- FrPbBi (Imm2), (010) surface, 14.3 Å film: r2SCAN surface formation energy 0.17 J/m^2
- In$_8$GaBi$_2$ (Immm), (001) surface, 8.1 Å film: r2SCAN surface formation energy 0.45 J/m^2
- Zr$_6$Ru$_5$Pd (Immm), (001) surface, 6.9 Å film: PET-MAD-S 1.6 (machine-learned potential) surface formation energy 2.34 J/m^2
- Mg$_2$SeTe (R3m), (11$\bar{2}$0) surface, 15.3 Å film: HSE12 (remark: doubtful: it includes the strain energy of another functional's geometry) surface formation energy 0.36 J/m^2
- Ni$_2$CuAl$_2$ (R3m), (11$\bar{2}$0) surface, 9.3 Å film: r2SCAN surface formation energy 1.71 J/m^2
- BeZn4S5 (I-4m2), (100) surface, 5.6 Å film: PBEsol surface formation energy 0.60 J/m^2
- Mg$_2$NiCu (Fm$\bar{3}$m), (110) surface, 4.3 Å film: MACE-MPA-0 (machine-learned potential) surface formation energy 0.91 J/m^2
- Pb$_3$SnS$_2$Se$_2$ (P4/mmm), (110) surface, 8.9 Å film: PET-OMat-S (machine-learned potential) surface formation energy 0.21 J/m^2